Simulation summary

| crystal | system | theory | remark | ¹⁷O quadrupolar coupling constant C_Q [MHz] |
|---|---|---|---|---|
| amorphous In-Ga oxide (In:Ga = 1:5) | O atom (bonded to 3 Ga at 1.88 to 1.92 Å), defect-free, quenched sample 4 | HSE06 on r²SCAN geometries | such values missed their lab check; a learned potential made the glass | 5.65 |